Calculated properties

Ca1 In2 O4 (Cmcm); PBEsol (remark: without LO-TO splitting); top optical phonon: 611 cm-1
Rb2 S2 Te1 (Cmc2₁), +3% biaxial strain in the (001) plane, other dimensions held; LDA; energy relative to the unstrained cell: 9.249 meV/atom; mean in-plane stress, positive in tension: 1.571 GPa
Ag1 Au2 Sn1 (P4/mmm); WC; density of states within about 0.2 eV of the Fermi level: 0.278 states/eV per atom; mean Fermi velocity: 10.08 10⁵ m/s
C2 N2 Nb3 V1 (P3m1); r2SCAN; computed band gap: 0.00 eV
Al1 Au2 Zr1 (P6₃/mmc); PET-OMat-S (machine-learned potential); shear modulus (Hill average): 43.86 GPa; Young's modulus (Hill average): 118.5 GPa; elastic constant C11: 183.8 GPa; elastic constant C12: 112.9 GPa; elastic constant C13: 98.74 GPa; elastic constant C33: 205.7 GPa
As2 C2 Ti3 V1 (P3m1); PET-OMAD-S (machine-learned potential); lowest optical phonon at the zone centre (negative if imaginary): 125.5 cm⁻¹
As1 Au1 Si1 (R3m), +1.5% uniaxial strain along [11-20]; HSE06; computed band gap: 1.32 eV
Al1 B4 Hf1 (P6/mmm), 2 + 2 superlattice; HSE06; density of states within about 0.4 eV of the Fermi level: 0.143 states/eV per atom